DFT results

| crystal | space group | case | theory | remark | result |
|---|---|---|---|---|---|
| trigonal MgO₅Zn₄ | P3m1 | +1% uniaxial strain along [1-100] | PET-OMat-S (machine-learned potential) | - | volume 12.4 Å^3/atom |
| hexagonal GeIr₆Si₂ | P6̄ | - | DFT-r2SCAN | - | formation energy from the elements -0.24 eV/atom |
| monoclinic MgO₄Sn₃ | Cm | - | PBE+D3 | doubtful: it includes the strain energy of another functional's geometry | formation energy from the elements -1.59 eV/atom |
| HgZnTe2 | P-4m2 | - | DFT-PBE | - | C44 22.90 GPa |
| NaCuVO4 | Cmcm | - | DFT-PBE | doubtful | volume 12.4 Å^3/atom |
| tetragonal Hf₂LaNaO₆ | P4/mmm | - | DFT-PBE | - | min. optical phonon freq. at Γ (imag. as negative) -76.21 cm⁻¹; average electronic part of the relative permittivity 4.479; static refractive index n(0) averaged over directions 2.116; linear birefringence (e-ray index minus o-ray index) -0.045 |
| tetragonal GePb₃ | P4̄m2 | at 3 GPa | DFT-PBEsol | - | calculated E_gap 0.00 eV |
| trigonal AsAuClSb | P3m1 | - | PBE+D3(BJ) | - | N(E) within ~0.4 eV of EF 0.440 states/eV per atom |